First-principles data

formula	case	functional	remark	isotropic ⁸⁹Y hyperfine coupling a [MHz]	axial ⁸⁹Y hyperfine coupling b (A∥ = a + 2b) [MHz]
cubic Y<sub>2</sub>O<sub>3</sub>	Y vacancy, charge 0, spin 1/2, on the Y site with 6 O at a mean 2.28 Å, about C2 symmetry, nucleus: Y with 6 O at 2.23 to 2.35 Å, 5.02 Å from the atom with the most spin, mean of 2 alike	DFT-HSE06	the isotropic part lacks core polarization	-0.76	-0.17